HSE06 hybrid DFT predicts that a sheet of PbSnO2 (+2% uniaxial strain in its plane, at right angles to a shortest lattice vector, other dimensions held) has an electron affinity of 2.0 eV.
DFT (PBE) gives HfZrSnO6 (P3m1) (at 5 GPa) a lattice constant a of 3.554 Å, a lattice constant c of 8.988 Å, a density of 8.183 g/cm³, a mean distance to the nearest neighbour of 2.187 Å, a shortest distance from O to its first shell of neighbours of 2.180 Å and a longest distance from O to its first shell of neighbours of 2.566 Å.
MACE-MPA-0 (machine-learned potential) gives TiCoAgAl (P4mm) (-1.2% (001) biaxial strain) an energy relative to the unstrained cell of 2.000 meV/atom and a mean in-plane stress, positive in tension of -1.846 GPa.
PBE+U gives Mn3FeSn2O8 (C2/m) a formation energy of -1.9 eV/atom.
WC predicts that Ti2Ni (Fd-3m) (at 1.5 GPa) has a calculated band gap of 0.0 eV.
DFT (PBE) predicts that 4H-Ge (+1.8% [1-100]/[11-20] shear strain) has a lowest optical phonon at the zone centre (negative if imaginary) of 46.56 cm⁻¹.
PET-OMAD-S+D3(BJ) (machine-learned potential) predicts that InGaS2 (P-3m1) has a bulk modulus of 39 GPa.
optB88-vdW predicts that SnMoS4 (P-6m2) has a formation energy of -0.7 eV/atom.
DFT (PBEsol) gives MgCdTe2 (I-42d) an energy relative to the R3m structure of 0.65 meV/atom.
PBE+U gives Cs4K2Mn2O7 (P21/c) a largest spin moment on one atom of 3.110 μB.
DFT (PBEsol) gives Ti (Fm-3m) an elastic constant C44 of 59.52 GPa, a Poisson's ratio (Hill average) of 0.352, a longitudinal speed of sound in a polycrystal of 5.868 km/s, a transverse speed of sound in a polycrystal of 2.803 km/s and an elastic Debye temperature of 367.4 K. As measured, Ti (P63/mmc) has a Poisson's ratio of 0.32 (298 K), a longitudinal speed of sound of 6.263 km/s and a transverse speed of sound of 3.12 km/s. As measured, Ti (phase not stated) has a Debye temperature of 420 K (mostly from low-temperature calorimetry).
DFT (PBE) gives SnGeSi2O8 (Cmmm) (-0.8% (001) biaxial strain) a hole mass (harmonic mean over directions) of 1.365 m_e, an energy relative to the unstrained cell of 1.637 meV/atom and a mean in-plane stress, positive in tension of -3.203 GPa.